Calculated properties

Task: estimate the r2SCAN+rVV10 result for the Pm$\bar{3}$m BaMoO$_{3}$(111)/Pmmn Cu$_{3}$Sn(100) interface.
Answer: work of separation 2.71 J/m², shortest distance across 2.53 Å and contact potential -0.589 eV

Task: estimate the r2SCAN+rVV10 with HSE06 band edges result for a Fm$\bar{3}$m HoAs(100)/I4/mmm Ba$_{2}$ZnN$_{2}$(001) Schottky contact (remark: this method failed a lab check: a barrier's change between two metals on one substrate; 4f levels left out).
Answer: electron barrier -0.0547 eV and hole barrier 1.24 eV

Q: What does r2SCAN+rVV10 with HSE06 band edges give for C2/m BiS$_{2}$(10$\bar{1}$) deposited on R$\bar{3}$m YOF(01$\bar{1}$2)?
A: The valence offset (film less substrate) is 2.52 eV and the conduction offset (film less substrate) is -2.72 eV.

Task: estimate the r2SCAN+rVV10 result for the C2/m Ni$_{3}$Sn$_{4}$(001)/P6$_{3}$/mmc Cr$_{2}$AlC(10$\bar{1}$0) interface.
Answer: work of separation 1.84 J/m², shortest distance across 1.88 Å and contact potential -0.0669 eV

Q: What does r2SCAN+rVV10 with HSE06 band edges give for a Pm$\bar{3}$n V$_{3}$Sb(110)/P4/nmm LaSF(001) Schottky contact (remark: this method failed a lab check: a barrier's change between two metals on one substrate)?
A: The electron barrier is -0.105 eV and the hole barrier is 2.46 eV.

Task: estimate the r2SCAN+rVV10 result for Ta5Sb4 in I4/m.
Answer: work of adhesion to Zn(0001) by r2SCAN+rVV10 1.01 J/m², energy of the interface with Zn(0001) by r2SCAN+rVV10 0.60 J/m² and wetting ratio with Zn(0001) by r2SCAN+rVV10 0.851

Task: estimate the r2SCAN+rVV10 with HSE06 band edges result for Pnma Ru4Si3(010) on R-3m CdCN2(01-12) (remark: this method failed a lab check: a barrier's change between two metals on one substrate).
Answer: electron barrier 1.80 eV and hole barrier 1.79 eV

Task: estimate the r2SCAN+rVV10 result for MgI$_{2}$ (2L).
Answer: work of separation 0.181 J/m², shear stiffness 8.28 GPa/nm and gap between the layers' outermost nuclei 3.56 Å